Calculated properties

compound & symmetry & method & calculated density [g cm⁻³] & E$_{hull}$ (compound itself excluded from the hull) [meV per atom] & cohesive energy (E$_{coh}$) [eV/atom] \\
\hline
Ba$_{2}$Ag(PO$_{4}$)$_{2}$ & P2$_{1}$/c, monoclinic & r²SCAN & 4.64 & 88 & 5.30 \\